| crystal | system | functional | remark | lower-bound log₁₀ uptake-rate ratio, TiN(100)/Al<sub>2</sub>O<sub>3</sub>, at 150 °C | upper end of the estimated range of log10 of the TiN(100)-to-Al<sub>2</sub>O<sub>3</sub> uptake rate ratio at 150 °C |
|---|---|---|---|---|---|
| pristine TiN(100) against an amorphous Al<sub>2</sub>O<sub>3</sub> surface carrying 7.2 OH groups per nm² | initial uptake of W(CO)6 after the inhibitor (dimethylamino)trimethylsilane (100 Pa; a full layer wherever it stays), 10 Pa precursor partial pressure | transition-state theory on optB88-vdW//r²SCAN+rVV10 (no better than guessing on published processes) | r2SCAN+rVV10 missed its lab check on sticking probabilities; first steps on ideal surfaces, not a film's selectivity; one patch of a glass that a learned potential made; the limits are for a further step that takes 1 s or no time; the slab has a lower form; this approach missed its lab check on selectivity | 28.5 | 31.0 |